First-principles data

According to r2SCAN, InP (indium phosphide) in F-43m (sheared along [001] on (110), cell otherwise free to relax) has a true shear stress (at 1.4% shear strain) of 0.64 GPa, a true shear stress (at 3.5% shear strain) of 1.61 GPa, a true shear stress (at 7% shear strain) of 3.20 GPa, a true shear stress (at 10.5% shear strain) of 4.82 GPa, a true shear stress (at 14% shear strain) of 6.41 GPa and a true shear stress (at 17.5% shear strain) of 8.01 GPa. According to r2SCAN, RuAl (ruthenium aluminide) in Pm-3m (sheared along [1-10] on (110), cell otherwise free to relax) has a true shear stress (at 21% shear strain) of 18.8 GPa, a true shear stress (at 23.5% shear strain) of 20.1 GPa, a true shear stress (at 24.5% shear strain) of 19.9 GPa, a true shear stress (at 25.4% shear strain) of 19.4 GPa, a true shear stress (at 26.2% shear strain) of 18.6 GPa and a true shear stress (at 28% shear strain) of 17.0 GPa. At the PBEsol level, an ordered alloy with Ge substituting for 1 of 8 Al atoms in AlN (aluminum nitride) in P63mc (hexagonal wurtzite, P3m1-symmetric Al7GeN8 cell with no net charge, shear deformation in the (10-10)[-12-10] system, otherwise stress-free) shows a true shear stress (at 1.4% shear strain) of 0.81 GPa, a true shear stress (at 3.5% shear strain) of 2.46 GPa, a true shear stress (at 7% shear strain) of 5.52 GPa, a true shear stress (at 10.5% shear strain) of 8.50 GPa, a true shear stress (at 14% shear strain) of 11.1 GPa and a true shear stress (at 17.5% shear strain) of 13.2 GPa. According to r2SCAN, an ordered alloy with Cd on 1 of 8 Ga sites in GaN in P63mc (wurtzite structure, neutral Ga7CdN8 cell of symmetry P3m1, in shear on (10-10) along [-12-10], other stresses relaxed) (remark: run without spin, though a magnetic state lies lower at the highest stress) has a true shear stress (at 21% shear strain) of 14.7 GPa, a true shear stress (at 24.5% shear strain) of 15.6 GPa and a true shear stress (at 28% shear strain) of 15.2 GPa. At the RPBE level, Ge (germanium) in Fd-3m ((111)[11-2] shear with a fixed superimposed hydrostatic pressure of 8 GPa, other stresses relaxed to their hydrostatic values, stress and strain in excess of the hydrostatic preload) shows a true shear stress (at 21% shear strain) of 4.47 GPa and a true shear stress (at 24.5% shear strain) of 4.32 GPa. At the RPBE level, an ordered alloy with As substituting for 1 of 16 Si atoms in Si (silicon) in Fd-3m (neutral Si15As supercell, space group F-43m, (111)[11-2] shear, all other stress components relaxed) shows a true shear stress (at 1.4% shear strain) of 0.51 GPa, a true shear stress (at 3.5% shear strain) of 1.18 GPa, a true shear stress (at 7% shear strain) of 2.16 GPa, a true shear stress (at 10.5% shear strain) of 3.05 GPa, a true shear stress (at 14% shear strain) of 4.08 GPa and a true shear stress (at 17.5% shear strain) of 5.08 GPa. At the PBEsol level, AuAl2 in Fm-3m (fluorite-type structure, in shear on (001) along [100], other stresses relaxed) (remark: the structure may change to another form before the highest stress) shows a true shear stress (at 21% shear strain) of 3.76 GPa. At the PBEsol level, CoSi2 (cobalt disilicide) in Fm-3m (fluorite-type structure, under a constant hydrostatic pressure of 8 GPa, in shear on (001) along [110], other stresses relaxed, stress and strain counted from the hydrostatic state) shows a true shear stress (at 1.4% shear strain) of 1.44 GPa, a true shear stress (at 3.5% shear strain) of 3.56 GPa, a true shear stress (at 7% shear strain) of 6.83 GPa and a true shear stress (at 10.5% shear strain) of 9.46 GPa. According to r2SCAN, Ta (tantalum) in Im-3m (sheared along [11-1] on (123), cell otherwise free to relax) has a true shear stress (at 11.4% shear strain) of 4.63 GPa, a true shear stress (at 12.2% shear strain) of 4.69 GPa, a true shear stress (at 14% shear strain) of 5.39 GPa, a true shear stress (at 17.5% shear strain) of 7.43 GPa, a true shear stress (at 21% shear strain) of 9.21 GPa and a true shear stress (at 23% shear strain) of 9.61 GPa. At the PBEsol level, HfN (hafnium nitride) in Fm-3m (sheared along [110] on (001), cell otherwise free to relax) shows a true shear stress (at 1.4% shear strain) of 1.79 GPa, a true shear stress (at 3.5% shear strain) of 4.50 GPa, a true shear stress (at 7% shear strain) of 9.03 GPa, a true shear stress (at 10.5% shear strain) of 13.8 GPa, a true shear stress (at 14% shear strain) of 18.5 GPa and a true shear stress (at 17.5% shear strain) of 22.9 GPa. According to r2SCAN, TaN (tantalum nitride) in P-6m2 (WC-type phase, under pure shear stress on (10-11) along [-12-10]) has a true shear stress (at 21% shear strain) of 30.5 GPa. At the RPBE level, SiC (silicon carbide) in P63mc (4H, (10-10)[-12-10] shear, all other stress components relaxed) shows a true shear stress (at 1.4% shear strain) of 2.64 GPa, a true shear stress (at 3.5% shear strain) of 6.56 GPa, a true shear stress (at 7% shear strain) of 12.9 GPa, a true shear stress (at 10.5% shear strain) of 18.7 GPa, a true shear stress (at 14% shear strain) of 23.9 GPa and a true shear stress (at 17.5% shear strain) of 28.2 GPa. According to PBEsol, C in Fd-3m (under a constant hydrostatic pressure of 4 GPa, in shear on (111) along [11-2], other stresses relaxed, stress and strain counted from the hydrostatic state) has a true shear stress (at 1.4% shear strain) of 6.95 GPa, a true shear stress (at 3.5% shear strain) of 17.0 GPa, a true shear stress (at 7% shear strain) of 32.8 GPa, a true shear stress (at 10.5% shear strain) of 47.2 GPa, a true shear stress (at 14% shear strain) of 60.0 GPa and a true shear stress (at 17.5% shear strain) of 71.2 GPa. According to r2SCAN, CaF2 (calcium fluoride) in Fm-3m (C1 fluorite lattice, fully relaxed shear along [100] on the (001) plane) (remark: past the first instability in r2SCAN) has a true shear stress (at 45.5% shear strain) of 11.0 GPa and a true shear stress (at 49% shear strain) of 10.6 GPa. According to RPBE, LiNbO3 (lithium niobate) in R3c (LiNbO3-type phase, under pure shear stress on (01-12) along [01-1-1]) has a true shear stress (at 1.4% shear strain) of 0.89 GPa, a true shear stress (at 3.5% shear strain) of 2.22 GPa, a true shear stress (at 5.2% shear strain) of 3.27 GPa, a true shear stress (at 6.1% shear strain) of 3.75 GPa, a true shear stress (at 7% shear strain) of 4.20 GPa and a true shear stress (at 7.9% shear strain) of 4.56 GPa. At the r2SCAN level, Al in Fm-3m (in shear on (111) along [11-2], other stresses relaxed) shows a true shear stress (at 1.4% shear strain) of 0.56 GPa, a true shear stress (at 3.5% shear strain) of 1.37 GPa, a true shear stress (at 7% shear strain) of 2.60 GPa, a true shear stress (at 10.5% shear strain) of 3.37 GPa and a true shear stress (at 14% shear strain) of 3.84 GPa.